Simulation summary

At the r2SCAN level, PdAsO₄ [Pnc2] shows a mean Bader basin volume V_Bader of Pd of 12.2 Å3, a mean Bader basin volume V_Bader of As of 6.2 Å3 and a mean Bader basin volume V_Bader of O of 10.5 Å3.
According to r2SCAN, Ba2Pd4AgGe3 [P-4m2] has a mean Bader basin volume V_Bader of Ba of 24.5 Å3, a mean Bader basin volume V_Bader of Pd of 21.6 Å3, a mean Bader basin volume V_Bader of Ag of 19.9 Å3 and a mean Bader basin volume V_Bader of Ge of 19.6 Å3.
At the r2SCAN+rVV10 level, MgHg2CdTe4 [I-42m] shows a mean Bader basin volume V_Bader of Mg of 7.7 Å3, a mean Bader basin volume V_Bader of Hg of 29.8 Å3, a mean Bader basin volume V_Bader of Cd of 24.6 Å3 and a mean Bader basin volume V_Bader of Te of 45.8 Å3.
According to r2SCAN, CuZnSeS [R3m] has a mean Bader basin volume V_Bader of Cu of 13.8 Å3, a mean Bader basin volume V_Bader of Zn of 13.5 Å3, a mean Bader basin volume V_Bader of Se of 27.8 Å3 and a mean Bader basin volume V_Bader of S of 24.2 Å3.
At the r2SCAN level, Ca₂MgZn₄Ge₃ [P4̄m2] shows a mean Bader basin volume V_Bader of Ca of 14.5 Å3, a mean Bader basin volume V_Bader of Mg of 7.0 Å3, a mean Bader basin volume V_Bader of Zn of 19.7 Å3 and a mean Bader basin volume V_Bader of Ge of 26.1 Å3.
At the r2SCAN level, Nb₂Co₃Ga [P6₃/mmc] shows a mean Bader basin volume V_Bader of Nb of 15.0 Å3, a mean Bader basin volume V_Bader of Co of 12.8 Å3 and a mean Bader basin volume V_Bader of Ga of 14.1 Å3.
At the r2SCAN level, Nb12NiAl3 [Pmmm] shows a mean Bader basin volume V_Bader of Nb of 17.6 Å3, a mean Bader basin volume V_Bader of Ni of 16.6 Å3 and a mean Bader basin volume V_Bader of Al of 15.4 Å3.
According to r2SCAN, La₃Sc [I4/mmm] has a mean Bader basin volume V_Bader of La of 35.5 Å3 and a mean Bader basin volume V_Bader of Sc of 27.5 Å3.
At the r2SCAN level, Li₅SbS₃I₂ [Pnnm] shows a mean Bader basin volume V_Bader of Li of 4.0 Å3, a mean Bader basin volume V_Bader of Sb of 29.1 Å3, a mean Bader basin volume V_Bader of S of 37.0 Å3 and a mean Bader basin volume V_Bader of I of 53.4 Å3.
According to r2SCAN, Fe₂Ni₅Pt₅ [C2/m] has a mean Bader basin volume V_Bader of Fe of 9.8 Å3, a mean Bader basin volume V_Bader of Ni of 10.5 Å3 and a mean Bader basin volume V_Bader of Pt of 16.8 Å3.
At the r2SCAN level, PbHfO3 [Pbam] shows a mean Bader basin volume V_Bader of Pb of 20.5 Å3, a mean Bader basin volume V_Bader of Hf of 9.9 Å3 and a mean Bader basin volume V_Bader of O of 13.4 Å3.
At the r2SCAN level, MgIr₅ [R32] shows a mean Bader basin volume V_Bader of Mg of 4.6 Å3 and a mean Bader basin volume V_Bader of Ir of 16.3 Å3.
According to r2SCAN, Hf2NbGa2 [P4/mbm] has a mean Bader basin volume V_Bader of Hf of 15.6 Å3, a mean Bader basin volume V_Bader of Nb of 20.4 Å3 and a mean Bader basin volume V_Bader of Ga of 20.1 Å3.
At the r2SCAN level, BeSiAsP [Cc] shows a mean Bader basin volume V_Bader of Be of 2.5 Å3, a mean Bader basin volume V_Bader of Si of 10.6 Å3, a mean Bader basin volume V_Bader of As of 29.3 Å3 and a mean Bader basin volume V_Bader of P of 28.7 Å3.
According to r2SCAN+U, CaYPuO6 [P-31c] has a mean Bader basin volume V_Bader of Ca of 12.8 Å3, a mean Bader basin volume V_Bader of Y of 12.9 Å3, a mean Bader basin volume V_Bader of Pu of 13.1 Å3 and a mean Bader basin volume V_Bader of O of 15.7 Å3.
At the r2SCAN+rVV10 level, LiAgSnCl4 [Imma] shows a mean Bader basin volume V_Bader of Li of 3.8 Å3, a mean Bader basin volume V_Bader of Ag of 19.4 Å3, a mean Bader basin volume V_Bader of Sn of 21.5 Å3 and a mean Bader basin volume V_Bader of Cl of 31.8 Å3.
According to r2SCAN, BaPd5In2 [Immm] has a mean Bader basin volume V_Bader of Ba of 25.2 Å3, a mean Bader basin volume V_Bader of Pd of 20.5 Å3 and a mean Bader basin volume V_Bader of In of 18.8 Å3.
According to r2SCAN+U, ScCrNbO₆ [P3̄1c] has a mean Bader basin volume V_Bader of Sc of 8.7 Å3, a mean Bader basin volume V_Bader of Cr of 6.7 Å3, a mean Bader basin volume V_Bader of Nb of 8.8 Å3 and a mean Bader basin volume V_Bader of O of 12.6 Å3.
According to r2SCAN+rVV10, Li₂ThBr₆ [P3̄1m] has a mean Bader basin volume V_Bader of Li of 3.9 Å3, a mean Bader basin volume V_Bader of Th of 21.0 Å3 and a mean Bader basin volume V_Bader of Br of 38.8 Å3.
At the r2SCAN level, EuAuCd [Pnma] shows a mean Bader basin volume V_Bader of Eu of 21.1 Å3, a mean Bader basin volume V_Bader of Au of 29.9 Å3 and a mean Bader basin volume V_Bader of Cd of 23.4 Å3.
At the r2SCAN level, W3Mo5 [Im-3m] shows a mean Bader basin volume V_Bader of W of 16.7 Å3 and a mean Bader basin volume V_Bader of Mo of 15.2 Å3.
At the r2SCAN+rVV10 level, Cs3CeY2Se6 [C2/m] shows a mean Bader basin volume V_Bader of Cs of 37.4 Å3, a mean Bader basin volume V_Bader of Ce of 21.4 Å3, a mean Bader basin volume V_Bader of Y of 15.6 Å3 and a mean Bader basin volume V_Bader of Se of 38.5 Å3.
At the r2SCAN+rVV10 level, K₂AgYbCl₆ [R3̄m] shows a mean Bader basin volume V_Bader of K of 25.1 Å3, a mean Bader basin volume V_Bader of Ag of 17.4 Å3, a mean Bader basin volume V_Bader of Yb of 13.5 Å3 and a mean Bader basin volume V_Bader of Cl of 33.5 Å3.
According to r2SCAN, Zn5TeSe4 [I-4m2] has a mean Bader basin volume V_Bader of Zn of 15.1 Å3, a mean Bader basin volume V_Bader of Te of 37.6 Å3 and a mean Bader basin volume V_Bader of Se of 31.3 Å3.